Computed values

At the r2SCAN+rVV10 level, AlMe3 adsorbed on α-quartz SiO2(10-10) with 7.6 vicinal silanols per nm² (0.76 intact molecules per nm²) shows a shortest bond from adsorbate Al to surface O of 1.97 Å and a largest change in Al-C bond length on adsorption of 0.032 Å.